Simulation summary

With r2SCAN+rVV10, we obtain for the (010) surface plane of zuktamrurite (iron diphosphide) (14.1 Å thick) (remark: doubtful) an IP of 5.45 eV.

Calculations on a neutral Y vacancy in Y2O3 [R-3c] (30-atom cell) with LDA yield a total spin magnetic moment of the cell of 3 μB and a largest local magnetic moment (spin contribution) of 0.527 μB.

With SevenNet-l3i5+D3(BJ) (machine-learned potential), we obtain for PbCaZrTiO6 [I-4] a formation energy of -2.82 eV atom⁻¹.

With PBEsol, we obtain for Nb_Ta (site 3 of 3) in Ta3WMo3 [R3m] (biaxial ε∥ = -2.25% on (0001), doping level 1/12) a DOS within ~0.4 eV of EF of 0.494 states/eV per atom.

Calculations on InGa2N3 [P63mc] with PBE yield a unit cell dimension a of 3.336 angstrom and a c lattice constant of 16.41 angstrom.

With PBE, we obtain for LaScYSbO6 [R3] a formation energy of -2.85 eV atom⁻¹.

With PBE, we obtain for Ca2SeS [P4/mmm] an incompressibility of 52 GPa.

Calculations on the (11-20) surface of Hg2SSe [P3m1] (8.5 Å film) with HSEsol yield a calculated band gap of 1.62 eV.

With PET-MAD-S 1.6 (machine-learned potential), we obtain for W3Mo [Cmmm] a formation energy of 0.00 eV atom⁻¹.

With HSE06, we obtain for Cd_In in indium(I) chloride [Cmcm] (12.5% Cd-doped) a calculated max. energy gap near EF of 0.425 eV, a calculated E_gap (HOMO-LUMO) of 0.238 eV, a total spin magnetic moment of the cell of 1 μB and a largest local magnetic moment (spin contribution) of 0.229 μB.

Calculations on a neutral Sr vacancy in Ba3Sr [Fm-3m] (32-atom cell) with PBEsol yield an average displacement of first-nearest-neighbor atoms away from the defect site of -0.147 angstrom and a maximum displacement of a host atom from its unrelaxed position of 0.185 angstrom.

With SevenNet-l3i5 (machine-learned potential), we obtain for Bi2P2Te2S [P2/m] (remark: doubtful: it relaxed to a cell whose proportions differ from the given one's by over 8%) a highest phonon frequency at q = 0 for the cell used in the calculation of 527.1 cm^-1.